Calculated properties

We ran GGA-PBEsol on O at the Σ5 (001) twist grain boundary in bcc Mo (one solute atom per 0.99 nm²) (remark: only its sign in r2SCAN was checked against measurements) and found that its free-surface minus interface segregation energy per solute atom (Rice-Wang, negative = embrittling), with the solute at its as-cleaved surface site is -1.03 eV. We ran r²SCAN on zinc blende GaN doped with 25% Sb on the cation sites (stress-free, one quasi-random Ga36Sb12N48 cell) (remark: not checked against measurements) and found that its E − E$_{wz}$ is 32.8 meV per formula unit. We ran r²SCAN on H at an interstitial site neighboring S replacing O (H$_{\mathrm{i}}$–S$_{\mathrm{O}}$) in low quartz (silicon(IV) oxide) (charge -1) (remark: such values missed their lab check; the frozen core may make Si's shifts 10 to 20% too large) and found that its Si 2p E$_B$(defective) − E$_B$(pristine) in the initial-state picture for an atom 0.5 Å from the defect centre is -1.80 eV, its Si 2p E$_B$(defective) − E$_B$(pristine) in the initial-state picture for an atom 3.0 Å from the defect centre is -1.05 eV, its initial-state Si 2p core-level binding-energy shift relative to the perfect crystal, averaged over 2 atoms 3.1 Å from the defect center is -1.02 eV, its Si 2p E$_B$(defective) − E$_B$(pristine) in the initial-state picture for an atom 3.5 Å from the defect centre is -1.38 eV, its Si 2p E$_B$(defective) − E$_B$(pristine) in the initial-state picture for an atom 4.1 Å from the defect centre is -0.68 eV and its Si 2p E$_B$(defective) − E$_B$(pristine) in the initial-state picture for an atom 4.5 Å from the defect centre is -0.60 eV. We ran HSE06 on r2SCAN geometries on a Ga atom (bonded to 4 O; 3.09 Å from the defect) at interstitial H (charge -1; as H on metal; nearest metals In at 1.9 Å, In at 2.1 Å, Ga at 3.1 Å, Ga at 3.1 Å and Zn at 3.4 Å) in amorphous InGaZnO$_4$ with a low mass density of 5.24 g cm⁻³ (remark: such values missed their lab check; a learned potential made the glass; usually not the lowest form at this charge) and found that its gallium-71 quadrupolar coupling C_Q is 16.1 MHz.